Formula, Space group, Functional, Result
Mo3Al2C, P4132, r2SCAN, density 7.30 g/cm³; energy above competing phases 61 meV/atom; cohesive energy 5.48 eV/atom; states at Fermi level 0.61 per eV per atom
NiIr3, "I4/mmm, No. 139", r2SCAN+rVV10, density 19.83 g/cm³; energy above competing phases 22 meV/atom; cohesive energy 6.91 eV/atom; states at Fermi level 0.99 per eV per atom
SmCoAsO, "P4/nmm, No. 129", r2SCAN, density 7.78 g/cm³; energy above competing phases -27 meV/atom; states at Fermi level 0.23 per eV per atom
In17Al18BP36, "Pm, No. 6", r2SCANh, density 3.67 g/cm³; energy above competing phases 38 meV/atom
Sr4GeN4, "C2/c, No. 15", r2SCAN, density 4.86 g/cm³; energy above competing phases 24 meV/atom; cohesive energy 4.11 eV/atom
Cs2Pd2Hg, R-3m, r2SCAN+rVV10, density 5.50 g/cm³; energy above competing phases -34 meV/atom; cohesive energy 2.43 eV/atom; states at Fermi level 0.35 per eV per atom
Ag8CuCd3Sn4Se12S4, "Cm, No. 8", r2SCAN+rVV10, density 5.63 g/cm³; energy above competing phases 31 meV/atom; cohesive energy 3.23 eV/atom; states at Fermi level 0.33 per eV per atom
Sc8PtAu2, "C2/m, No. 12", r2SCAN, density 6.69 g/cm³; energy above competing phases 27 meV/atom; cohesive energy 4.70 eV/atom; states at Fermi level 0.35 per eV per atom
V2Rh5Si, "Pbam, No. 55", r2SCAN, density 10.03 g/cm³; cohesive energy 5.73 eV/atom; states at Fermi level 0.75 per eV per atom
MnBe15Sn16P32, P-4, r2SCAN, density 3.97 g/cm³; energy above competing phases 13 meV/atom; cohesive energy 3.73 eV/atom
antiperovskite Mn3InN, "Pm-3m, No. 221", r2SCAN+rVV10, density 7.21 g/cm³; energy above competing phases -28 meV/atom; cohesive energy 3.94 eV/atom; states at Fermi level 0.54 per eV per atom
Nb5Sn, "Cmmm, No. 65", r2SCAN, density 8.72 g/cm³; energy above competing phases 28 meV/atom; cohesive energy 6.03 eV/atom; states at Fermi level 0.82 per eV per atom